DFT results

tetragonal RuSn<sub>2</sub> in I4/mcm, tetragonal, Ru 3d5/2 core level
functional: HSE06
binding energy relative to the Fermi level: 277.24 eV

tetragonal ScGeSbO<sub>6</sub> in P4<sub>2</sub>nm, tetragonal, evaluated at temperature T = 600 K
functional: r2SCAN
phonon thermal conductivity (κ<sub>ph</sub>): 9.2 W/mK
lattice thermal conductivity κ<sub>pure</sub> of isotopically pure material: 9.3 W/mK
lattice thermal conductivity κ<sub>L</sub> for 100 nm grains: 6.6 W/mK
thermal diffusivity due to phonons: 2.7 mm²/s
C<sub>V</sub> per unit volume: 3.46 MJ/(m³ K)
anharmonic linewidth/frequency (heat-capacity-weighted, %): 2.5

monoclinic ordered YAgTe<sub>1.5</sub>Se<sub>0.5</sub> in Cm, monoclinic
functional: r2SCAN+rVV10 and r2SCAN
remark: signs depend on the cell's orientation
piezoelectric polarisation per unit strain, e<sub>31</sub>: 0.43 C/m²
piezoelectric polarisation per unit strain, e<sub>32</sub>: -0.53 C/m²
piezoelectric polarisation per unit strain, e<sub>33</sub>: -0.04 C/m²
piezoelectric polarisation per unit strain, e<sub>35</sub>: -0.04 C/m²

rhombohedral BaMg(SO<sub>4</sub>)<sub>2</sub> in R-3, rhombohedral, n-type carriers
functional: HSE06 + SOC
highest power factor normalised by the relaxation time at 300 K: 6.4 ×10¹⁰ W/(m K² s)
highest power factor normalised by the relaxation time at 600 K: 14 ×10¹⁰ W/(m K² s)
highest power factor normalised by the relaxation time at 900 K: 22 ×10¹⁰ W/(m K² s)